O3SiZn [#12]; SevenNet-l3i5 (machine-learned potential); B_0 170 GPa [experiment: O3SiZn (high-pressure P21/c clinopyroxene): bulk modulus 68 GPa (K0 of high-pressure phase)]
HfMoSi4TiW [#6], superlattice with a 2 + 2 repeat; PET-MAD-S 1.6 (machine-learned potential) (remark: doubtful: it relaxed to a cell whose proportions differ from the given one's by over 8%); B_0 165 GPa
GeLa2Pt2Si [#25], superlattice with a 2 + 2 repeat; PET-OMat-S (machine-learned potential); B_0 99 GPa
BaO6SnSrTi [#123], superlattice with a 2 + 2 repeat; rigid-ion Morse (force field); B_0 159 GPa
AsMoP2SbW [#8], superlattice with a 1 + 1 repeat; MACE-MPA-0 (machine-learned potential); B_0 145 GPa
Al2GaInO6 [#8], superlattice with a 1 + 1 repeat; SevenNet-0 (machine-learned potential); B_0 151 GPa
BaP2Pt2Sr [#164]; PET-OMat-S (machine-learned potential); B_0 80 GPa
ordered Al0.5Ga0.5As [#156], superlattice with a 2 + 2 repeat; DFT (PBEsol); B_0 72 GPa
AsCo2Mn2Sb [#115], superlattice with a 1 + 1 repeat; PET-OMat-S (machine-learned potential); B_0 132 GPa
CHf2NTi2 [#3], superlattice with a 2 + 2 repeat; PET-OMAD-S (machine-learned potential); B_0 155 GPa
C2TiVW2 [#6]; PET-MAD-S 1.6 (machine-learned potential); B_0 267 GPa
Hf2Zr2CN3 [C2/m], 2 + 2 superlattice; PET-OMat-S (machine-learned potential); B_0 239 GPa
Ag4Se4Ti [#121]; PET-MAD-S 1.6 (machine-learned potential); B_0 44 GPa
GaSbAl2N2As2 [P3m1], 1 + 1 superlattice; MACE-MPA-0 (machine-learned potential); B_0 80 GPa
Br3Cs2I3V2 [#164], superlattice with a 2 + 2 repeat; PET-OMat-S+D3(BJ) (machine-learned potential) (remark: not the ground state); B_0 16 GPa
HgAlGaS4 [I-4], 1 + 1 superlattice; MACE-MPA-0 (machine-learned potential); B_0 40 GPa
ordered InP0.5As0.5 [#115]; PBEsol+D3(BJ); B_0 64 GPa
As2MoTa [#11]; PET-MAD-S 1.6 (machine-learned potential); B_0 137 GPa
Li2VSeS [Cmm2], 2 + 2 superlattice; SevenNet-l3i5 (machine-learned potential); B_0 40 GPa
MoS2Se2W [#156], superlattice with a 4 + 4 repeat; GFN1-xTB (tight binding) (remark: doubtful: it relaxed to a cell whose proportions differ from the given one's by over 8%); B_0 55 GPa
MgCdZn2Te4 [P3m1], 1 + 1 superlattice; PET-OMAD-S (machine-learned potential); B_0 42 GPa
InSSeTa [#26], superlattice with a 2 + 2 repeat; MACE-MPA-0 (machine-learned potential); B_0 47 GPa
CGePb4Sn2 [#115], superlattice with a 1 + 1 repeat; PET-OMAD-S (machine-learned potential); B_0 42 GPa
Ge2W [#139]; DFT (LDA); B_0 200 GPa
As2Hg [#98]; PET-OMAD-S (machine-learned potential); B_0 39 GPa
CoCu2Ni [#13], superlattice with a 2 + 2 repeat; MACE-MPA-0 (machine-learned potential); B_0 161 GPa
CrNi3 [#59]; MACE-MPA-0 (machine-learned potential) (remark: not the ground state); B_0 201 GPa
Cd4TeSSe2 [P3m1], 1 + 1 superlattice; PET-OMat-S (machine-learned potential); B_0 43 GPa
SiGe [I-4m2], 3 + 3 superlattice; GFN1-xTB (tight binding); B_0 78 GPa
Co2Cu4NiPt [#99], superlattice with a 1 + 1 repeat; EAM (force field); B_0 137 GPa
AsGa2In2P2Sb [#25], superlattice with a 1 + 1 repeat; DFT (PBE); B_0 55 GPa
ordered Hg0.5Mg0.5S [#186]; PET-OMat-S (machine-learned potential); B_0 52 GPa